Calculated properties

Within DFT-HSE06, SnGeIn4Se8 (space group R3m) is found to have a DOS near EF (about ±0.4 eV) of 0.182 states/eV per atom.
Within BEEF-vdW, Mn2RhAuSb2 (space group P-4m2) (remark: doubtful) is found to have a DOS near EF (about ±0.4 eV) of 0.376 states/eV per atom.
A neutral Si-on-Sn antisite (next to 4 Ge) in SnGe4Si (space group Pm) (supercell of 24 atoms) was studied in DFT-r2SCAN, where its DOS near EF (about ±0.4 eV) equals 0.039 states/eV per atom.
Within HSE12, Te-site Bi in HfTiSe3Te (space group P3m1) (site fraction 1/4) is found to have a DOS near EF (about ±0.4 eV) of 0.261 states/eV per atom.
Within DFT (LDA), a neutral Ga vacancy (site 2 of 2) in Sc9Ga3O2 (space group P-3m1) (supercell of 28 atoms) is found to have a DOS near EF (about ±0.4 eV) of 0.963 states/eV per atom.
HfZrTa2Te8 (space group P-3m1) was studied in rVV10, where its DOS near EF (about ±0.4 eV) equals 0.503 states/eV per atom.
InGa2 (space group Fd-3m) was studied in WC (remark: doubtful), where its DOS near EF (about ±0.4 eV) equals 0.469 states/eV per atom.
O-site F (site 2 of 3) in EuAl3B4O12 (space group R32) (site fraction 1/24) was studied in DFT-PBEsol, where its DOS near EF (about ±0.4 eV) equals 0.436 states/eV per atom, its DOS spin polarization near EF equals 100 %, its net spin magnetisation per cell equals 13 μB and its maximum local spin moment equals 6.363 μB.
Within DFT-r2SCAN, Hg substituting for Zn in MgTiZn2 (space group P4/mmm) (1 in 16) is found to have a DOS near EF (about ±0.4 eV) of 0.540 states/eV per atom.
Sb-site Cd (4-fold site) in La2Pd4AuSb3 (space group C222) (site fraction 1/9) was studied in DFT-HSE06, where its DOS near EF (about ±0.4 eV) equals 0.367 states/eV per atom.
Within DFT-r2SCAN, Tl4Cr2F2I5Cl (space group C2/m) is found to have a DOS near EF (about ±0.4 eV) of 0.110 states/eV per atom, a DOS spin polarization near EF of 99.71 %, a maximum local spin moment of 3.325 μB and a ΔE_mix vs. Immm Tl2CrFCl3 and Immm Tl2CrFI3 of 4.826 meV per atom.
Ir substituting for Hf in Hf2Ge (space group I4/mcm) (1 in 16) was studied in DFT (LDA), where its DOS near EF (about ±0.4 eV) equals 0.528 states/eV per atom.
A neutral Bi vacancy in PdSn6Bi2 (space group P31m) (27-atom cell) was studied in DFT-PBEsol, where its DOS near EF (about ±0.4 eV) equals 0.467 states/eV per atom.
Co3Ni3Si4 (space group Pmm2) was studied in DFT-HSE06, where its DOS near EF (about ±0.4 eV) equals 0.244 states/eV per atom, its DOS spin polarization near EF equals -5.88 % and its maximum local spin moment equals 1.759 μB.
Within optB88-vdW, Nb-site Zn in 1T-niobium(IV) selenide (site fraction 1/9) is found to have a DOS near EF (about ±0.4 eV) of 0.497 states/eV per atom.
Within r2SCAN+D3(BJ), Ti3TaSn2 (space group P-3m1) is found to have a DOS near EF (about ±0.4 eV) of 0.735 states/eV per atom.